Relaxed structures from a DFT study of interstitial F at the coincidence interface of B20 CoSi(001) with bcc Ta(110)

They can include metastable forms and reference structures, such as a clean host or a free molecule. Learned potentials proposed many of the starting structures, and made any amorphous part.

A periodic cell (Co72FSi72Ta60), relaxed in r2SCAN with the first 39 atoms held:
205
Lattice="8.7644 0 0 -4.3822 13.1466 0 -0.8282 -0.6811 22.8936" pbc="T T T"
Ta 6.814 1.23 19.333
Ta 3.39 11.872 19.344
Ta 4.036 1.223 19.433
Ta 3.067 3.836 19.439
Ta -1.591 9.248 19.395
Ta 0.177 3.867 19.543
Ta 2.211 6.533 19.49
Ta -0.606 6.578 19.518
Ta 4.35 9.303 19.473
Ta -2.513 11.923 19.539
Ta 1.364 9.167 19.638
Ta 0.454 11.748 19.551
Ta 1.081 1.313 19.651
Ta 6.048 3.891 19.733
Ta 5.11 6.6 19.804
Co 3.717 -0.098 21.542
Co -0.499 -0.012 21.451
Si -1.279 2.252 21.52
Si 2.817 10.682 21.502
Si -1.36 10.786 21.539
Si 2.891 2.192 21.569
Co 3.928 4.419 21.622
Co 3.657 8.494 21.63
Co -0.564 8.584 21.593
Co -0.596 4.449 21.699
Si 6.008 -0.083 21.807
Si -1.608 6.481 21.771
Si 2.978 6.429 21.852
Si -2.849 8.643 21.866
Si 1.578 -0.127 22.225
Co 5.139 2.089 22.169
Si 1.641 4.307 22.166
Co -3.723 10.828 22.197
Co 0.769 2.182 22.435
Si 5.997 4.259 22.443
Co 0.708 6.452 22.447
Si 1.542 8.58 22.363
Co 0.722 10.879 22.38
Co 5.092 6.525 22.614
Co 8.107 1.856 0.706
Co -0.682 10.581 0.745
Si -4.163 12.861 0.733
Co 3.761 1.872 0.765
Co 3.743 10.614 0.787
Si 0.234 12.846 0.821
Si 0.24 4.096 0.91
Si 4.655 4.062 0.858
Co 3.735 6.166 0.941
Si 0.206 8.461 0.902
Co -0.652 6.246 0.954
Si 4.609 8.476 0.975
Si 5.997 1.876 1.548
Si 1.599 1.89 1.617
Si -2.796 10.655 1.574
Si 1.582 10.665 1.631
Co -1.929 12.795 1.641
Co 6.843 4.016 1.746
Si 1.592 6.258 1.713
Co 2.49 12.799 1.682
Co 2.495 4.018 1.753
Si 5.979 6.267 1.781
Co -1.901 8.42 1.812
Co 2.45 8.41 1.76
Co 0.277 0.581 2.928
Co 4.665 0.586 2.943
Si -0.589 2.702 3.027
Si 3.805 2.708 3.042
Co 0.274 9.359 3.008
Co 4.659 9.363 3.029
Si -0.607 11.493 2.989
Si 3.789 11.501 3.004
Co 0.282 4.941 3.054
Co 4.665 4.927 3.051
Si -0.593 7.104 3.123
Si 3.778 7.092 3.107
Si 2.423 0.542 3.804
Si 6.808 0.546 3.812
Co 1.546 2.766 3.904
Co 5.935 2.763 3.91
Si 2.428 4.893 3.902
Si 6.81 4.888 3.912
Si -1.973 9.3 3.878
Si 2.405 9.296 3.865
Co 1.536 11.55 3.87
Co -2.839 11.552 3.863
Co 1.55 7.137 3.956
Co 5.921 7.137 3.971
Co -0.641 10.632 5.144
Co 3.728 10.629 5.144
Co -0.642 1.863 5.186
Co 3.734 1.861 5.183
Co -0.647 6.22 5.237
Co 3.738 6.219 5.24
Si 0.221 8.466 5.247
Si 4.6 8.471 5.246
Si -4.155 12.873 5.189
Si 0.234 12.884 5.19
Si 0.237 4.084 5.284
Si 4.616 4.079 5.289
Si -2.789 10.663 5.977
Si 1.59 10.671 6.006
Co -1.913 12.844 6.034
Co 2.469 12.821 6.048
Si 1.599 1.926 6.054
Si 5.987 1.914 6.051
Si 1.601 6.274 6.102
Si 5.981 6.273 6.117
Co -1.912 8.397 6.107
Co 2.47 8.42 6.097
Co 2.47 4.039 6.163
Co 6.853 4.048 6.156
Co 0.279 0.599 7.332
Co 4.653 0.613 7.346
Co 0.29 9.346 7.34
Co 4.66 9.366 7.329
Si -0.582 11.527 7.329
Co 0.28 4.979 7.432
Co 4.679 4.971 7.439
Si 3.757 11.476 7.389
Si 3.773 2.733 7.514
Si -0.572 2.758 7.487
Si -0.611 7.081 7.532
Si 3.813 7.135 7.485
Co -2.844 11.529 8.111
Si 6.803 0.536 8.187
Si 2.439 0.576 8.175
Si -1.979 9.286 8.184
Si 2.439 9.316 8.195
Co 1.535 11.574 8.2
Co 5.925 2.741 8.303
Si -1.927 4.918 8.335
Si 2.41 4.921 8.321
Co 1.555 7.147 8.311
Co 1.538 2.795 8.382
Co 5.931 7.186 8.385
Co -0.656 10.635 9.388
Si -4.13 12.786 9.521
Co -0.626 1.793 9.571
Co 3.778 6.253 9.62
Co 3.738 10.563 9.591
Co 3.744 1.804 9.708
Si 4.611 4.042 9.75
Si 0.22 8.482 9.66
Co -0.605 6.174 9.847
Si 0.262 12.822 9.83
Si 0.268 4.006 10.197
Si 4.647 8.455 10.15
Si -2.772 10.637 10.176
Si 1.418 10.623 10.249
Co -1.95 12.699 10.185
Co 2.543 12.689 10.35
Si 1.502 1.665 10.43
Si 6.042 1.729 10.399
Co 6.739 3.945 10.449
Co 2.363 8.542 10.355
Co 2.533 4.059 10.53
Si 5.932 6.216 10.467
Si 1.719 6.352 10.48
Co -1.835 8.558 10.472
Ta 0.025 -0.099 12.228
Ta -0.521 10.45 12.221
Ta 3.187 0.315 12.34
Ta -0.807 2.528 12.392
Ta 4.149 5.236 12.357
Ta 0.338 7.828 12.362
Ta 5.909 0.04 12.497
Ta 4.978 2.75 12.482
Ta 3.231 7.738 12.514
Ta -3.689 10.085 12.463
Ta 2.377 10.443 12.508
Ta 2.09 2.729 12.636
Ta -1.63 5.151 12.577
Ta -2.589 7.704 12.631
Ta 1.148 5.218 12.653
F -2.486 11.826 12.75
Ta 1.06 1.282 14.799
Ta 4.013 1.299 14.824
Ta 6.919 1.3 14.809
Ta 1.342 9.136 14.806
Ta -1.536 9.175 14.814
Ta 0.462 11.761 14.756
Ta 3.387 11.794 14.784
Ta 0.166 3.9 14.908
Ta 3.149 3.948 14.907
Ta 6.036 3.917 14.908
Ta -0.68 6.539 14.893
Ta 2.213 6.537 14.93
Ta 5.137 6.498 14.908
Ta 4.257 9.13 14.871
Ta -2.455 11.788 14.879
Ta 0.08 -0.025 17.104
Ta 2.965 -0.038 17.145
Ta 5.85 -0.043 17.074
Ta -0.847 2.582 17.148
Ta -0.547 10.521 17.11
Ta 2.357 10.467 17.149
Ta 2.068 2.574 17.176
Ta 5.015 2.631 17.211
Ta 1.195 5.242 17.208
Ta -2.608 7.821 17.211
Ta 0.327 7.895 17.202
Ta 3.245 7.865 17.219
Ta -3.456 10.485 17.17
Ta -1.712 5.201 17.277
Ta 4.159 5.272 17.271

A periodic cell (Co72FSi72Ta60), relaxed in r2SCAN with the first 39 atoms held:
205
Lattice="8.7644 0 0 -4.3822 13.1466 0 -0.8282 -0.6811 22.8936" pbc="T T T"
Ta 6.814 1.23 19.333
Ta 3.39 11.872 19.344
Ta 4.036 1.223 19.433
Ta 3.067 3.836 19.439
Ta -1.591 9.248 19.395
Ta 0.177 3.867 19.543
Ta 2.211 6.533 19.49
Ta -0.606 6.578 19.518
Ta 4.35 9.303 19.473
Ta -2.513 11.923 19.539
Ta 1.364 9.167 19.638
Ta 0.454 11.748 19.551
Ta 1.081 1.313 19.651
Ta 6.048 3.891 19.733
Ta 5.11 6.6 19.804
Co 3.717 -0.098 21.542
Co -0.499 -0.012 21.451
Si -1.279 2.252 21.52
Si 2.817 10.682 21.502
Si -1.36 10.786 21.539
Si 2.891 2.192 21.569
Co 3.928 4.419 21.622
Co 3.657 8.494 21.63
Co -0.564 8.584 21.593
Co -0.596 4.449 21.699
Si 6.008 -0.083 21.807
Si -1.608 6.481 21.771
Si 2.978 6.429 21.852
Si -2.849 8.643 21.866
Si 1.578 -0.127 22.225
Co 5.139 2.089 22.169
Si 1.641 4.307 22.166
Co -3.723 10.828 22.197
Co 0.769 2.182 22.435
Si 5.997 4.259 22.443
Co 0.708 6.452 22.447
Si 1.542 8.58 22.363
Co 0.722 10.879 22.38
Co 5.092 6.525 22.614
Co 8.104 1.86 0.705
Co -0.685 10.585 0.744
Si -4.166 12.864 0.731
Co 3.758 1.876 0.764
Co 3.741 10.618 0.787
Si 0.231 12.85 0.819
Si 0.238 4.101 0.908
Si 4.651 4.068 0.856
Co 3.73 6.173 0.942
Si 0.203 8.464 0.902
Co -0.656 6.251 0.955
Si 4.606 8.479 0.975
Si 5.993 1.883 1.545
Si 1.596 1.896 1.615
Si -2.799 10.661 1.574
Si 1.579 10.671 1.631
Co -1.933 12.8 1.639
Co 6.838 4.026 1.744
Si 1.587 6.267 1.713
Co 2.485 12.805 1.678
Co 2.489 4.028 1.75
Si 5.975 6.277 1.782
Co -1.906 8.429 1.812
Co 2.445 8.419 1.76
Co 0.27 0.59 2.924
Co 4.658 0.594 2.938
Si -0.595 2.712 3.019
Si 3.798 2.718 3.034
Co 4.656 4.94 3.046
Co 0.268 9.37 3.007
Co 4.651 9.373 3.028
Si -0.613 11.501 2.987
Si 3.784 11.509 3.003
Co 0.273 4.954 3.051
Si -0.6 7.116 3.124
Si 3.771 7.105 3.107
Si 2.416 0.551 3.8
Si 6.8 0.556 3.805
Co 1.538 2.779 3.897
Co 5.926 2.778 3.901
Si 2.42 4.91 3.897
Si 6.8 4.906 3.906
Si -1.981 9.315 3.877
Si 2.4 9.309 3.867
Co -2.844 11.562 3.861
Co 1.531 11.56 3.869
Co 1.541 7.152 3.957
Co 5.912 7.153 3.971
Co -0.648 10.647 5.145
Co 3.722 10.645 5.147
Co -0.652 1.878 5.174
Co 3.728 1.873 5.173
Co -0.657 6.239 5.242
Co 3.725 6.241 5.242
Si 0.214 8.485 5.247
Si -4.163 12.885 5.182
Si 0.225 12.896 5.184
Si 0.228 4.104 5.273
Si 4.603 4.099 5.279
Si 4.589 8.488 5.251
Si 1.595 1.936 6.038
Si 5.97 1.932 6.033
Si -2.798 10.682 5.983
Si 1.586 10.69 6.008
Co 2.461 12.836 6.041
Co -1.921 12.856 6.033
Co 2.456 4.063 6.146
Co 6.835 4.076 6.14
Si 1.592 6.298 6.104
Si 5.961 6.299 6.118
Co -1.926 8.424 6.105
Co 2.461 8.443 6.106
Co 0.265 0.618 7.317
Co 4.642 0.628 7.34
Co 0.289 9.371 7.34
Co 4.646 9.389 7.34
Si -0.586 11.544 7.327
Si -0.594 2.773 7.438
Co 0.262 4.993 7.438
Co 4.648 4.989 7.436
Si 3.753 11.496 7.394
Si 3.755 2.745 7.49
Si -0.621 7.125 7.509
Si 3.79 7.159 7.509
Co -2.852 11.55 8.126
Si 2.425 0.573 8.185
Si 6.798 0.571 8.158
Si -1.989 9.31 8.187
Si 2.436 9.355 8.215
Co 1.538 11.605 8.207
Co 1.541 2.784 8.324
Co 5.894 2.786 8.277
Si -1.981 4.945 8.314
Si 2.409 4.935 8.315
Co 1.548 7.184 8.31
Co 5.895 7.217 8.386
Co -0.652 10.659 9.387
Co -0.645 1.854 9.53
Si -4.142 12.847 9.504
Co 3.747 10.618 9.635
Co 3.706 1.823 9.689
Co -0.662 6.258 9.709
Co 3.732 6.257 9.656
Si 0.216 8.527 9.675
Si 4.562 4.05 9.796
Si 0.221 4.11 9.765
Si 0.21 12.837 9.78
Si 4.637 8.503 10.187
Si -2.758 10.667 10.202
Co -2.002 12.706 10.238
Si 5.95 1.739 10.296
Si 1.43 10.704 10.285
Co 2.541 12.788 10.341
Co 2.351 8.575 10.369
Si 1.471 1.736 10.454
Co 6.744 3.968 10.451
Si 5.929 6.246 10.474
Si 1.617 6.359 10.465
Co -1.85 8.58 10.467
Co 2.421 4.071 10.552
Ta 0.136 -0.278 12.248
Ta -1.091 2.118 12.241
Ta -0.57 10.467 12.207
Ta 3 0.045 12.445
Ta 4.263 5.202 12.383
Ta 0.352 7.83 12.381
Ta 5.801 -0.121 12.462
Ta 4.913 2.632 12.462
Ta 3.296 7.729 12.49
Ta -3.491 10.242 12.543
Ta 2.478 10.372 12.51
F 0.142 3.754 12.625
Ta -1.622 5.164 12.585
Ta -2.561 7.727 12.636
Ta 2.155 2.617 12.74
Ta 1.485 5.375 12.789
Ta 1.042 1.185 14.816
Ta 3.989 1.224 14.82
Ta 6.885 1.224 14.788
Ta 1.38 9.132 14.816
Ta -1.5 9.162 14.817
Ta -2.442 11.749 14.775
Ta 0.461 11.708 14.772
Ta 3.41 11.758 14.773
Ta 3.162 3.909 14.928
Ta 6.029 3.862 14.873
Ta -0.639 6.52 14.89
Ta 5.21 6.482 14.915
Ta 4.299 9.133 14.872
Ta 0.172 3.838 14.966
Ta 2.299 6.568 14.997
Ta 2.953 -0.077 17.123
Ta 5.841 -0.065 17.081
Ta 0.06 -0.031 17.105
Ta -3.433 10.488 17.145
Ta -0.521 10.497 17.119
Ta 2.057 2.547 17.194
Ta -0.851 2.565 17.157
Ta 5.006 2.605 17.198
Ta 1.204 5.218 17.226
Ta -2.587 7.815 17.211
Ta 0.34 7.881 17.206
Ta 3.277 7.856 17.223
Ta 2.371 10.458 17.15
Ta -1.689 5.181 17.272
Ta 4.183 5.25 17.276
